At the N12 level, a neutral Li interstitial in In2GaAl2As5 (space group Imm2) (30-atom cell) shows a calculated widest gap near the Fermi level of 0.459 eV and a calculated gap between filled and empty levels of 0.000 eV.
At the HSE06 hybrid DFT level, CaRuO4 (space group I41/amd, tetragonal) shows a calculated widest gap near the Fermi level of 2.443 eV, a calculated gap between filled and empty levels of 2.443 eV and a largest spin moment on one atom of 0.927 μB.
According to r2SCAN meta-GGA, the V_Se^× defect (site 2 of 3) in ordered ZnS0.25Se0.75 (space group Cm, monoclinic) (32-atom simulation cell) has a calculated widest gap near the Fermi level of 2.252 eV and a calculated gap between filled and empty levels of 2.252 eV.
According to HSE06 hybrid DFT, the Si_P defect (site 1 of 2) in Al3P2Sb (space group P-4m2, tetragonal) (sublattice concentration 1/16) has a calculated widest gap near the Fermi level of 0.962 eV and a calculated gap between filled and empty levels of 0.000 eV.
At the HSE06+D3(BJ) level, the Sn_Hf^× defect (next to 3 S and 3 Se) in Hf2SnS4Se2 (space group P3m1, trigonal) (36-atom simulation cell) shows a calculated widest gap near the Fermi level of 0.391 eV and a calculated gap between filled and empty levels of 0.391 eV.
According to HSEsol, the Sb_Se defect (site 2 of 2) in ordered ZnS0.375Se0.25Te0.375 (space group Pm, monoclinic) (sublattice concentration 1/4) (remark: doubtful) has a calculated widest gap near the Fermi level of 0.759 eV, a net spin moment of the cell of 0.000 μB and a largest spin moment on one atom of 0.000 μB.
At the GFN1-xTB (tight binding) level, the Sb_P defect in wurtzite boron monophosphide (sublattice concentration 1/36) shows a calculated widest gap near the Fermi level of 2.514 eV and a calculated gap between filled and empty levels of 2.514 eV. Experimentally, undoped BP (F-43m) has a band gap of 2.0 eV (298 K).
At the mBEEF level, Ca5H5BrCl9 (space group P1, triclinic) (pair in the close arrangement) shows a calculated widest gap near the Fermi level of 6.359 eV and a calculated gap between filled and empty levels of 6.359 eV.